First-principles data

Within PBEsol, Ga4AlNPAs3 (Cm) is found to have a highest phonon frequency at q = 0 for the cell used in the calculation of 564.8 cm-1 and a mixing enthalpy with respect to Cm Ga5NPAs3 and Cm Al5NPAs3 of 29.05 meV/atom.
Within HSE06, ordered Mg0.5Zn0.5O (P4/mmm) is found to have a highest phonon frequency at q = 0 for the cell used in the calculation of 578.4 cm-1.
PdMn2V3 (P4/mmm) was studied in PET-OMat-S (machine-learned potential), where its highest phonon frequency at q = 0 for the cell used in the calculation equals 336.1 cm-1.
Within r2SCAN, Al2In4NSb2As3 (Pm) is found to have a highest phonon frequency at q = 0 for the cell used in the calculation of 491.1 cm-1 and a mixing enthalpy with respect to Pm In4Al2NSb5 and Pm In4Al2NAs5 of 20.71 meV/atom.